DFT results

HSE06 hybrid DFT gives Si-site Ge next to Si-site P in 4H-SiC (remark: shallow levels aren't counted) a charge state stable across the entire band gap of 1 e.

HSE06 hybrid DFT predicts that Ga-site Sn next to Ga-site Sn in zinc-blende GaAs (F-43m, No. 216) (remark: shallow levels aren't counted) has a charge state stable across the entire band gap of 2 e.

HSE06 hybrid DFT predicts that Ga-site Si next to Ga-site Zn in wurtzite GaN (P6_3mc, No. 186) (remark: shallow levels aren't counted) has a charge state stable across the entire band gap of 0 e.

HSE06 hybrid DFT predicts that O-site F next to Zn-site Si in wurtzite ZnO (P6_3mc, No. 186) (remark: shallow levels aren't counted) has a charge state stable across the entire band gap of 3 e.

HSE06 hybrid DFT gives interstitial F next to interstitial H in zinc-blende SiGe (F-43m) (an ordered alloy) (remark: shallow levels aren't counted) a charge state stable across the entire band gap of 0 e.